{"compound": "conversion of surface-bound HCHO to surface-bound HCO and one H adatom on Mo(110) with acac preadsorbed at an areal density of 2.3 nm⁻²", "system": "1.75 nm² cell, acac: acetylacetonate", "method": "harmonic transition-state theory on RPBE//rev-vdW-DF2", "remark": "the layer rearranges into a higher form than its reference, and a lower one may exist; the layer has a lower arrangement that the search missed", "log10(k_rev/s⁻¹) at 300 °C, per site at unit coverages": 7.9}
{"compound": "breakup of surface-bound Ir(CH2CCH2)(CO)3 into adsorbed Ir(CO)3 and CH2CCH2 fragments on the (111) face of iridium already carrying 6.2 CH3C per square nanometer", "system": "1.61 nm² cell", "method": "harmonic transition-state theory on rev-vdW-DF2", "remark": "this method missed its lab check on clean surfaces' barriers", "log10(k_rev/s⁻¹) at 300 °C, per site at unit coverages": 4.4}
{"compound": "the reaction acac* → CH3C(O)CC(CH3)O* + H* on Co/Si-terminated CoSi2(110)", "system": "acac: acetylacetonate", "method": "harmonic transition-state theory on rev-vdW-DF2", "remark": "this method missed its lab check on barriers; the surface itself rearranges", "log10(k_rev/s⁻¹) at 300 °C, per site at unit coverages": 9.5}
{"compound": "the reaction CHCHCHCHCCHCH* → CHCHCCHCHCHC* + H* on Ni/Si-terminated NiSi(010) (axes b < a < c)", "method": "harmonic transition-state theory on rev-vdW-DF2", "remark": "this method missed its lab check on barriers; the surface itself rearranges", "log10(k_rev/s⁻¹) at 300 °C, per site at unit coverages": -1.0}
{"compound": "the reaction cyclo[CH2CHCHCH2CHCHCHCH]* → cyclo[CCH2CHCHCHCHCH2CH]* + H* on Al/Cu-terminated θ-CuAl2(101)", "method": "harmonic transition-state theory on RPBE//rev-vdW-DF2", "remark": "the surface itself rearranges", "log10(k_rev/s⁻¹) at 300 °C, per site at unit coverages": 3.2}
{"compound": "the reaction Co(CO)2(NO)* → Co(CO)2* + NO* on Al/Co-terminated CoAl(110)", "method": "harmonic transition-state theory on RPBE//rev-vdW-DF2", "remark": "a ligand is bound by another atom than usual", "log10(k_rev/s⁻¹) at 300 °C, per site at unit coverages": 4.9}
{"compound": "the reaction HCOOH* → CHOH* + O* on Ru(0001) precovered with 2.9 tmm per nm²", "system": "1.02 nm² cell, tmm: trimethylenemethane", "method": "harmonic transition-state theory on rev-vdW-DF2", "remark": "this method missed its lab check on clean surfaces' barriers; an adsorbed state may be short-lived; the barrier may be too high, as the path starts above the reactants' lowest state", "log10(k_rev/s⁻¹) at 300 °C, per site at unit coverages": 2.5}
{"compound": "Mo(PF3)6* dissociating to Mo(PF3)5* + PF3* on Mo/Si-terminated tetragonal MoSi2 (110)", "method": "harmonic transition-state theory on RPBE//rev-vdW-DF2", "remark": "only an estimate, as no saddle converged", "log10(k_rev/s⁻¹) at 300 °C, per site at unit coverages": -0.7, "reactive sticking coefficient at 300 °C (log10)": -22.4}
{"compound": "Al(C2H5)2 + RuF5 → Al(C2H5)2F + RuF4 reaction with all species adsorbed on Al/Ru-terminated RuAl(110)", "method": "harmonic transition-state theory on r2SCAN+rVV10//rev-vdW-DF2", "remark": "the same calculation in rev-vdW-DF2 missed its lab check on barriers; the energy of spin polarization is rev-vdW-DF2's; no saddle was found on the path; the slab's lower magnetic state isn't used; further bonds break past the saddle", "log10(k_rev/s⁻¹) at 300 °C, per site at unit coverages": 0.0}
{"compound": "reaction Hf(cyclo[CCHCHCHCH])(CH3)2(Cp)* → Hf(CH3)2(Cp)* + cyclo[CCHCHCHCH]* on Si-terminated HfSi(210) (axes b < c < a)", "method": "harmonic transition-state theory on r2SCAN+rVV10//rev-vdW-DF2", "remark": "the same calculation in rev-vdW-DF2 missed its lab check on barriers", "log10(k_rev/s⁻¹) at 300 °C, per site at unit coverages": -1.9}
{"compound": "splitting of surface-bound SiH2I2 into adsorbed SiH2I and one iodine adatom on the silicon-terminated (10-12) face of TaSi2 precovered with 7.9 bromine atoms per square nanometer", "system": "1.53 nm² cell", "method": "harmonic transition-state theory on r2SCAN+rVV10//rev-vdW-DF2", "remark": "the same calculation in rev-vdW-DF2 missed its lab check on clean surfaces' barriers; the surface itself rearranges; the layer rearranges into a higher form than its reference, and a lower one may exist; an adsorbed state may be short-lived; the layer has a lower arrangement that the search missed; may include a further rebuilding of the surface; only an estimate, as no saddle converged", "log10(k_rev/s⁻¹) at 300 °C, per site at unit coverages": -5.6}
{"compound": "the reaction Al(CH3CH(CH2)CH3)2(Cp)* → Al(CH3CH(CH2)CH3)2* + (Cp)* on Al-terminated NiAl(100)", "method": "harmonic transition-state theory on RPBE//rev-vdW-DF2", "remark": "the barrier may be far too high, as the path may not begin at the reactant's lowest pose; the path may not begin at the reactant's pose", "log10(k_rev/s⁻¹) at 300 °C, per site at unit coverages": -4.1, "reactive sticking coefficient at 300 °C (log10)": -8.5}